DFT results

Calculations on Na replacing Ti (Na<sub>Ti</sub>) in B1 TiC (site fraction 1/16) with HSE06 yield a density of electronic states g(E) within roughly 0.4 eV on either side of the Fermi level of 0.196 states/eV per atom.